Computed values

Compound, Symmetry, System, Functional, Remark, Result
Mo2N4TiV, "P3m1, #156", "(11-20) surface plane, 5.6-Å-thick slab", HSEsol+SOC, doubtful: it includes the strain energy of another functional's geometry, surface energy 2.71 J/m2
Al2NP, "Cm, #8", "(010) surface plane, 10.4-Å-thick slab", HSE06@PBE, -, calculated band gap 3.32 eV
Hg5SSeTe3, "Cm, #8", "bismuth at the tellurium position (BiTe) (site 3 of 3), 1 out of 9", rMS-RPBEl, doubtful: it includes the strain energy of another functional's geometry, substitution energy 1.10 eV
Bi3O6Sc, "P21/c, #14", "(010) surface plane, 12.3-Å-thick slab", r2SCAN meta-GGA, doubtful: the cell isn't fully relaxed, ionization energy 5.68 eV
Nb2Ni7, "C2/m, #12", -, MVS, -, density of states within about 0.4 eV of the Fermi level 0.872 states/eV per atom
Br12CSc7, "R3, #146", "bismuth at the scandium position (BiSc) (6-fold site), doped with 14.3% bismuth", vdW-DF3-opt1, "doubtful: a missing or small moment may come from starting with too little spin, or none", density of states within about 0.4 eV of the Fermi level 0.384 states/eV per atom
WP4, C2/c, "(001) surface, 8.1 Å film", HSE06 hybrid DFT, -, work function 4.93 eV
F2I2O6Sn, "P21, #4", "neutral iodine vacancy (VI) (site 2 of 2), supercell size: 44 atoms", SOGGA, -, net spin moment of the cell 1.001 μB; largest spin moment on one atom 0.353 μB